According to r2SCAN meta-GGA, Be6In5Al7Si6N24(100) surface (P1) has a surface energy of 2.04 J/m2.
According to r2SCAN meta-GGA, TaNi9Ga2(112) surface (P4/mmm) has a surface energy of 2.36 J/m2.
According to r2SCAN meta-GGA, ScNi3H(0001) surface (P63/mmc) (non-spin-polarized) has a surface energy of 1.74 J/m2.
At the r2SCAN meta-GGA level, ErFeC(103) surface (P42/mmc) shows a surface energy of 1.80 J/m2.
At the r2SCAN meta-GGA level, Zr3Ti3Cr6Ge5Si(10-12) surface (P-62m) shows a surface energy of 2.03 J/m2.
According to r2SCAN meta-GGA, LaRh2Ga2(112) surface (P4/nmm) has a surface energy of 1.27 J/m2.
According to r2SCAN meta-GGA, LiCd2InTe4(001) surface (I-42m) has a surface energy of 0.36 J/m2.
According to r2SCAN meta-GGA, manganese monogermanide(0001) surface (P6/mmm) has a surface energy of 1.47 J/m2.
According to r2SCAN meta-GGA, the (001) surface of Be3Zr2O7 (P-421m) has a surface energy of 1.43 J/m2.
At the r2SCAN meta-GGA level, the (010) surface of Th2NiC (Cmcm) (no spin) shows a surface energy of 1.07 J/m2.
At the r2SCAN meta-GGA level, ZrMo3B2C2(113) surface (Amm2) shows a surface energy of 2.50 J/m2.
According to r2SCAN meta-GGA, ScNi4S2(211) surface (P42/mnm) (non-spin-polarized) has a surface energy of 0.99 J/m2.
According to r2SCAN meta-GGA, the (10-1) surface of YSc3O6 (P21/m) has a surface energy of 1.49 J/m2.
According to r2SCAN meta-GGA, CsAgI2(112) surface (I4/mcm) has a surface energy of 0.10 J/m2.
At the r2SCAN meta-GGA level, K2NaSbCl6(001) surface (P21/c) shows a surface energy of 0.20 J/m2.
According to r2SCAN meta-GGA, Mn2BeSi3(210) surface (P4mm) (non-spin-polarized) has a surface energy of 2.61 J/m2.